Calculated properties

When the recoil ejection of HfBr from the surface of reconstructed bare monoclinic HfO2(001) with 0.9 nm⁻² of O sites then each taken by 2 Br (kick along the outward normal to the group HfBr as a whole with ligands that it shared with its neighbours, which has 4 Hf-O and 1 Hf-Br bonds to the surface and whose Hf lies 1.93 Å below the highest atom, 1.06 nm² cell at 0 K, one trajectory after a recoil of 22.05 eV, the departing fragment being the kicked atoms with any ligands that hung on them, less any that have broken away) is calculated with r2SCAN molecular dynamics, the E⊥ of the departing fragment at 14.1 fs is 20.04 eV, the E⊥ of the departing fragment at 27.67 fs is 17.23 eV, the E⊥ of the departing fragment at 41.62 fs is 14.44 eV, the E⊥ of the departing fragment at 58.37 fs is 11.43 eV, the E⊥ of the departing fragment at 74.09 fs is 9.05 eV and the E⊥ of the departing fragment at 94.82 fs is 7.20 eV.

We ran r2SCAN molecular dynamics on the recoil ejection of ZnCl from the surface of initially bare wurtzite ZnO(10-10), then modified (O replaced by 2 Cl: 1.5 per nm²) (kick along the outward normal to the group ZnCl as a whole with ligands that it shared with its neighbours, which has 2 Zn-O, 1 Zn-Cl and 2 Cl-Zn bonds to the surface and whose Zn lies 2.85 Å below the highest atom, 1.34 nm² cell at 0 K, one trajectory after a recoil of 6.541 eV, the departing fragment being the kicked atoms with any ligands that hung on them, less any that have broken away) and found that its E⊥ of the departing fragment at 15.69 fs is 5.46 eV, its E⊥ of the departing fragment at 33.17 fs is 3.95 eV, its E⊥ of the departing fragment at 51.17 fs is 3.11 eV, its E⊥ of the departing fragment at 72.17 fs is 2.32 eV, its E⊥ of the departing fragment at 99.17 fs is 1.54 eV and its E⊥ of the departing fragment at 129.17 fs is 1.28 eV.

When the recoil ejection of Si from the surface of α-cristobalite SiO2(101) with 4.9 F per nm², then modified (O replaced by 2 F: 0.6 per nm²) (kick along the outward normal to the Si atom and not to its ligands, which has 2 Si-O and 2 Si-F bonds to the surface or its ligands and lies 1.00 Å below the highest atom, 1.63 nm² cell at 0 K, one trajectory after a recoil of 20.26 eV, the departing fragment being the kicked atoms with any ligands that hung on them, less any that have broken away) is calculated with r2SCAN molecular dynamics, the E⊥ of the departing fragment at 11.41 fs is 5.43 eV, the E⊥ of the departing fragment at 25.78 fs is 3.67 eV, the E⊥ of the departing fragment at 42.79 fs is 2.79 eV, the E⊥ of the departing fragment at 61.05 fs is 2.21 eV and the E⊥ of the departing fragment at 80.34 fs is 2.00 eV.

When the recoil ejection of AlO from the surface of initially bare Al(110), then modified (added O: 1.1 per nm²) (kick along the outward normal to the group AlO as a whole with ligands that it shared with its neighbours, which has 6 Al-Al and 2 O-Al bonds to the surface and whose Al lies 0.43 Å below the highest atom, 0.90 nm² cell at 0 K, one trajectory after a recoil of 6.105 eV, the departing fragment being the kicked atoms with any ligands that hung on them, less any that have broken away) is calculated with r2SCAN molecular dynamics, the E⊥ of the departing fragment at 9.97 fs is 5.28 eV, the E⊥ of the departing fragment at 20.9 fs is 3.95 eV, the E⊥ of the departing fragment at 34.32 fs is 2.72 eV, the E⊥ of the departing fragment at 50.14 fs is 2.41 eV, the E⊥ of the departing fragment at 64.28 fs is 2.65 eV and the E⊥ of the departing fragment at 80.74 fs is 1.37 eV.